- C2 N4 O4 S3 (space group C2/c), at 1.5 GPa: r2SCAN+D3(BJ) CBM effective mass 2.66 m_e
- lutetium(III) sulfide (space group R-3m), +1% biaxial strain in the (0001) plane: HSE06+D3 CBM effective mass 0.58 m_e
- calcium pyrotantalate (space group Fd-3m), -1% biaxial strain in the (001) plane: GGA-PBEsol CBM effective mass 0.68 m_e
- Ag1 Br2 Cl2 Tl1 (space group Cm): r2SCAN+D3(BJ) CBM effective mass 0.47 m_e
- Al2GaPAs2 (space group Imm2), +6.75% shear strain between [100] and [001]: GGA-PBEsol (remark: doubtful: the differences between the cells may be largely numerical noise or rounding) CBM effective mass 0.32 m_e
- PbS2 (space group P63mc): MVS CBM effective mass 0.35 m_e
- Pb2SnTi3O9 (space group P4/mmm), at 2 GPa: GGA-PBEsol (remark: doubtful) CBM effective mass 0.61 m_e
- C16H6F4N2O2 (space group P2_1/c), at 6 GPa: DFT-LDA (remark: doubtful) CBM effective mass 3.70 m_e